1. In2GaAlO6 (Cm): HSE06@PBE computed band gap 3.11 eV
2. Ni1 Th1, (100) surface slab, thickness of about 14 Å, with substitution of the outermost Th by Hf: DFT-PBEsol computed band gap 0.00 eV
3. In2AlGaN4 (Pm): SevenNet-0 (machine-learned potential) highest zone-centre vibration of the computed cell 656.4 cm⁻¹, energy of mixing from InGaN2 and InAlN2 in the Pmc21 structure 1.525 meV/atom
4. V2TaNbO8 (Imm2): PBE+U computed band gap 1.73 eV
5. Fe1 Mn1 S1 Se1 (Pmm2), nanosheet, 1L nanosheet: rVV10 (remark: doubtful) mean distance to the nearest neighbour 2.264 Å, height between the outermost atoms 2.860 Å, lattice constant a 3.593 Å, lattice constant b 3.611 Å
6. Nb₂AlC MAX phase (P6₃/mmc): SevenNet-0 (machine-learned potential) volume 14.8 Å³/atom
7. calcite-type InBO₃ (R3̄c), V_{B}⁰, vs. pure elements, 40 atoms/cell: MACE-MPA-0 (machine-learned potential) formation energy 10.05 eV
8. Pd1 S1 Se1 (Pca2₁), (100)-oriented surface, film thickness 11.7 Å: DFT-PBE mean distance to the nearest neighbour 2.291 Å, distance between the film's outermost nuclei 10.44 Å, shortest distance between two atoms 2.247 Å
9. Ru2 Ta1 Ti1 (P4/mmm), (110)-oriented surface, film thickness 4.3 Å: PET-MAD-S 1.6 (machine-learned potential) surface energy 2.39 J/m2
10. Al1 Ga1 O3 (R3c), (112̄0)-oriented surface, film thickness 7.3 Å: PBE+D3(BJ) (remark: doubtful: it includes the strain energy of another functional's geometry) surface energy 2.12 J/m2
11. I2 O6 Zn1 (P3): PBE+D3(BJ) lattice constant a 5.604 Å, lattice constant c 4.728 Å
12. Fe2CoCu (Pmmm), (110) surface, 4.2 Å film: PET-OMat-S (machine-learned potential) surface energy 1.94 J/m2
13. Co1 Ni1 Pt1 Ru1 (P4mm), Cu_{Co}, dopant: Cu, 25%: DFT-PBE spin polarisation near the Fermi level -9.40 %
14. defect chalcopyrite HgGa₂S₄, Si_{Ga} (site 1 of 2), doped with 10% silicon and biaxially strained by +1% in the (001) plane: DFT-PBEsol lattice constant a 5.566 Å, lattice constant c 10.11 Å, mean distance from the doped site to its 4 nearest neighbours 2.150 Å, change in volume per atom -0.048 %
15. ordered SrHf₀.₅Zr₀.₅S₂O (C2/m): DFT-PBE (remark: doubtful: it includes the strain energy of another functional's geometry) energy of mixing from Sr2HfZrO6 and Sr2HfZrS6 in the I4/m structure 10.58 meV/atom
16. ordered YHfZr₁.₅Ti₀.₅ (Fmm2): AM05 density of states within about 0.4 eV of the Fermi level 1.113 states/eV per atom, energy of mixing from YHfZr2 and YHfTi2 in the Pmm2 structure 8.628 meV/atom
17. rock-salt TiN, C_{N}, sublattice concentration 1/16: DFT (r2SCAN) substitution energy 1.54 eV
18. S3 Se2 Sn3 Te1, nanosheet: PBE+D3(BJ) (remark: doubtful) electron affinity 5.56 eV
19. Al3 B8 Mg1 (P6/mmm), C_{B} (site 2 of 2), dopant: C, 12.5%: DFT-PBE density of states within about 0.4 eV of the Fermi level 0.142 states/eV per atom
20. O1 Pb1 (Pmn2₁), nanosheet, 3-layer stack: PBE+D3(BJ) mean distance to the nearest neighbour 2.246 Å, height between the outermost atoms 14.75 Å, mean spacing of the layers 5.991 Å
21. Al2 In1 N3 (P3m1), (112̄0)-oriented surface, film thickness 8.1 Å: DFT (r2SCAN) computed band gap 1.44 eV
22. ordered Hf₀.₅Ti₀.₅S₂ (P3m1): r²SCAN+D3(BJ) lattice constant a 3.529 Å, lattice constant c 11.69 Å
23. Ge1 Ni1 Pt1 Si1 (P2₁/m), (010)-oriented surface, film thickness 5.3 Å: DFT (r2SCAN) density of states within about 0.2 eV of the Fermi level 0.538 states/eV per atom
24. Sb1 Sc1 Se1 Te2, nanosheet: DFT-PBE (remark: doubtful) ionization potential 5.65 eV
25. C1 N1 V2 (P4/mmm), B_{C}, dopant: B, 25%: DFT (r2SCAN) density of states within about 0.4 eV of the Fermi level 0.591 states/eV per atom
26. WC-type TaN, (112̄0)-oriented surface, film thickness 5.9 Å: DFT-PBEsol surface energy 3.39 J/m2
27. A-La₂O₃, (0001)-oriented surface, film thickness 6.0 Å: HSE06@PBE computed smallest direct gap 5.459 eV [observed: La2O3 (C-form, Ia-3): optical gap 5.6 eV (film, onset of strong absorption, UV absorption edge)]
28. Ba1 Sn1 (Cmcm), (001)-oriented surface, film thickness 7.1 Å: SevenNet-l3i5 (machine-learned potential) surface energy 0.31 J/m2
29. WMoN2 (P3m1), neutral N vacancy (site 3 of 4), 32-atom cell: DFT-PBE density of states within about 0.4 eV of the Fermi level 0.411 states/eV per atom
30. Ni3 Pd1 (P4/mmm): DFT-PBE lattice constant a 2.618 Å, lattice constant c 14.13 Å
31. C40 CrSi₂, P_{Si}, sublattice concentration 1/18: DFT-PBE substitution energy 0.84 eV
32. ordered KSn₀.₇₅Si₂.₂₅P₃ (Pm): PBE0@PBE computed band gap 2.15 eV